gas-phase dissociation WOCl4(py)⁻ → WCl4(py) + O⁻, py: pyridine
functional: ωB97M-V//ωB97X-D3(BJ)
remark: not checked against measurements; far from the other functionals
dissociation energy at 0 K: 7.49 eV

the gas-phase dissociation SiBr(NMe2)3⁺ → SiBr(NMe2)2 + NMe2⁺ (rearranged)
functional: ωB97M-V//ωB97X-D3(BJ)
remark: not checked against measurements
dissociation energy at 0 K: 2.33 eV

the gas-phase dissociation Mo(CO)5(SMe2)⁺ → Mo(CO)5⁺ + Me2S
functional: ωB97M-V//ωB97X-D3(BJ)
remark: not checked against measurements; far from the other functionals
dissociation energy at 0 K: 2.06 eV

gas-phase dissociation MnCp(CO)(N2)⁺ → MnCp(CO) + N2⁺
functional: ωB97M-V//ωB97X-D3(BJ)
remark: not checked against measurements; a ground state's spin is unsure
dissociation energy at 0 K: 10.06 eV

gas-phase dissociation AlMe2(iPr-amd)⁻ → AlMe2 + iPr-amd⁻, iPr-amd: N,N'-diisopropylacetamidinato
functional: ωB97M-V//ωB97X-D3(BJ)
remark: not checked against measurements; the ion is at best metastable; a dipole-bound anion wouldn't show in this basis
dissociation energy at 0 K: 2.77 eV

gas-phase dissociation TiCl4(py)⁻ → TiCl4⁻ + pyridine, py: pyridine
functional: ωB97M-V//ωB97X-D3(BJ)
remark: not checked against measurements; far from the other functionals
dissociation energy at 0 K: 0.37 eV

the gas-phase dissociation Y(iPr)Cl2⁻ → YCl2⁻ + iPr
functional: ωB97M-V//ωB97X-D3(BJ)
remark: not checked against measurements
dissociation energy at 0 K: 2.01 eV

the gas-phase dissociation Zr(vinyl)(NMe2)3⁻ → Zr(vinyl)(NMe2)2⁻ + NMe2
functional: ωB97M-V//ωB97X-D3(BJ)
remark: not checked against measurements; the ion is at best metastable
dissociation energy at 0 K: 3.57 eV

the gas-phase dissociation Ti(NMe2)3(OSiH3)⁺ → Ti(NMe2)2(OSiH3) + NMe2⁺ (rearranged)
functional: ωB97M-V//ωB97X-D3(BJ)
remark: not checked against measurements
dissociation energy at 0 K: 1.89 eV

removal of a neutral CO fragment from Co(CF₃)(CO)₄⁺ in vacuum to leave Co(CF₃)(CO)₃⁺
functional: ωB97M-V//ωB97X-D3(BJ)
remark: not checked against measurements; far from the other functionals; the double hybrid and the other functionals disagree
dissociation energy at 0 K: 0.91 eV

gas-phase dissociation Ti(NMe2)3(OSiH3)⁻ → Ti(NMe2)2(OSiH3) + NMe2⁻
functional: ωB97M-V//ωB97X-D3(BJ)
remark: not checked against measurements
dissociation energy at 0 K: 3.38 eV

gas-phase dissociation BMe2(Me-amd)⁻ → BMe(Me-amd)⁻ + CH3, Me-amd: N,N'-dimethylacetamidinato
functional: ωB97M-V//ωB97X-D3(BJ)
remark: not checked against measurements; the ion is at best metastable; a dipole-bound anion wouldn't show in this basis
dissociation energy at 0 K: 2.60 eV

the gas-phase dissociation MgPhCl⁻ → MgPh + Cl⁻
functional: ωB97M-V//ωB97X-D3(BJ)
remark: not checked against measurements
dissociation energy at 0 K: 2.00 eV

gas-phase dissociation Ru(CO)3(NCMe)⁺ → Ru(CO)2(NCMe)⁺ (rearranged) + CO, NCMe: acetonitrile
functional: ωB97M-V//ωB97X-D3(BJ)
remark: not checked against measurements; far from the other functionals
dissociation energy at 0 K: 1.45 eV

the gas-phase dissociation InCl3(CO)⁻ (in loosely held pieces) → InCl2(CO)⁻ + Cl
functional: ωB97M-V//ωB97X-D3(BJ)
remark: not checked against measurements
dissociation energy at 0 K: 2.75 eV

gas-phase dissociation PH2(NMe2)⁺ → PH2 + NMe2⁺ (rearranged)
functional: ωB97M-V//ωB97X-D3(BJ)
remark: not checked against measurements
dissociation energy at 0 K: 0.75 eV